First-principles data

| formula | symmetry | case | theory | remark | result | experiment |
|---|---|---|---|---|---|---|
| magnesium metavanadate (MgV2O6) | C2/m | (110) surface, 6.4 Å thick | DFT (LDA) | - | EA 5.1 eV | - |
| HfTiTa2Si8 | Pm | - | DFT (r2SCAN) | - | unit-cell edge length a 7.136 Å; b-axis length 3.585 Å; c lattice constant 7.262 Å | - |
| potassium phosphide (K3P) | P6_3/mmc | (0001) surface, 15.2 Å thick | PBE0@PBE | - | EA 1.5 eV | - |
| LiPbOI | C2/m | - | DFT (PBE) | doubtful | directionally averaged hole effective mass (harmonic mean) 2.116 m₀ | - |
| MgZn4S4Se | R3m | (11-20) surface, 5.9 Å thick | PBEsol+D3 | - | ionization potential 6.0 eV | - |
| Nb4Se7Te | P3m1 | Sb-for-Nb substitution (site 4 of 4), on 1 of 12 sublattice sites | GFN1-xTB (tight binding) | - | average DOS within approximately ±0.4 eV of the Fermi level 1.035 states/eV per atom | - |
| Pb5Se3Te2 | C2/m | (100) surface, 6.4 Å thick | DFT (LDA) | - | EA 4.1 eV | - |
| Na2H | P-3m1 | neutral missing H atom, 27-atom host supercell | DFT (r2SCAN) | - | average nearest-neighbor outward relaxation at the defect site 0.059 Å; largest displacement of a host atom 0.060 Å | - |
| MgTiCu2 | P4/mmm | - | DFT (PBE) | - | bulk modulus 89 GPa | - |
| strontium stannate (SrSnO3) | Imma | neutral missing Sn atom, 30-atom supercell, elemental reference states | SevenNet-0 (machine-learned potential) | - | ΔE_f 9.9 eV | - |
| TaMoN2 | P-3m1 | - | DFT (PBEsol) | - | average DOS within approximately ±0.2 eV of the Fermi level 0.383 states/eV per atom; average v_F 6.310 10⁵ m/s | - |
| In2GaAsP2 | Cc | (010) surface, 6.2 Å thick | DFT (LDA) | - | ionization potential 5.3 eV | - |
| ZrScAg6 | P-6m2 | - | DFT (LDA) | - | average DOS within approximately ±0.4 eV of the Fermi level 0.750 states/eV per atom | - |
| rock-salt thallium(I) iodide | - | (110) surface, 15.1 Å thick | DFT (PBE) | - | nearest-neighbor distance averaged over all atoms 3.408 Å; slab thickness between the outermost nuclei 12.42 Å; shortest nearest-neighbor distance 3.371 Å | - |
| BaCu2Ga | R-3m | (11-20) surface, 4.3 Å thick | DFT (PBE) | - | average DOS within approximately ±0.2 eV of the Fermi level 0.894 states/eV per atom | - |
| zinc-blende indium(III) nitride | - | - | DFT (PBEsol) | - | largest normal-mode wavenumber at the simulation cell's Brillouin-zone center 560.6 1/cm | - |
| PdSeS | Pca2_1 | (010) surface, 11.4 Å thick | DFT (PBEsol) | - | ionization potential 4.5 eV | - |
| L12 Pd3Sn | Pm-3m | (111) surface, 7.0 Å thick | PET-MAD-S 1.6 (machine-learned potential) | - | E_surf 1.3 J/m2 | - |
| MgWO4 | I41/amd | (110) surface, 7.1 Å film | PBE0@PBE | - | ionization potential 8.8 eV | - |
| HfTaTe4 | P2/m | I-for-Te substitution (next to 2 Hf and 1 Ta), on 1 of 16 sublattice sites | r2SCAN+D3(BJ) | - | substitutional energy -0.3 eV | - |
| alpha-aluminum oxide | R-3c | (10-11) surface, 9.9 Å thick | HSE06@PBE | - | calculated band gap 5.4 eV | bulk Al2O3 (α, R-3c): band gap = 8.8 eV (direct) |
| BaCuRuAs2 | I-4m2 | neutral Ru antisite on the Cu site, 25-atom host supercell | DFT (r2SCAN) | - | average DOS within approximately ±0.4 eV of the Fermi level 0.644 states/eV per atom | - |
| TaNb | P2_1/m | - | DFT (PBEsol) | - | shortest nearest-neighbor distance 2.813 Å | - |
| rock-salt lithium bromide | Fm-3m | - | DFT (PBEsol) | - | unit-cell edge length a 5.410 Å; D_calc 3.643 g/cc; nearest-neighbor distance averaged over all atoms 2.705 Å; average distance from Br to its 6 nearest neighbors 2.705 Å | a = 5.48 Å (rock salt, X-ray diffraction), density = 3464 kg/m³ (298 K) |